1. wollastonite (CaSiO3) (P-1): hybrid DFT (HSE06) calculated band gap 6.66 eV